Task: estimate the rev-vdW-DF2 result for phosphorus substituting for sulfur (site 3 of 3) in TiSnS3Te in P3m1 (8.33% P-doped, at a (0001) biaxial strain of -0.5% (ordered structure's axes)).
Answer: electronic density of states near the Fermi level (within about 0.4 eV) 0.303 states/eV per atom

Task: estimate the PBE result for Si substituting for As (5-fold site) in LaNi2As2 in P4/nmm (12.5% Si).
Answer: electronic density of states near the Fermi level (within about 0.4 eV) 0.520 states/eV per atom

Q: What does PW91 give for TiBiFeRuO6 in R3?
A: The electronic density of states near the Fermi level (within about 0.4 eV) is 0.575 states/eV per atom, the spin polarisation near the Fermi level is -52.71 % and the highest spin magnetic moment among all atomic sites is 3.597 Bohr magnetons.

Q: What does optB86b-vdW give for sulfur substituting for tellurium (site 4 of 4) in Ni11Ge2Te4 in P4mm (with 25% sulfur)?
A: The electronic density of states near the Fermi level (within about 0.4 eV) is 0.643 states/eV per atom.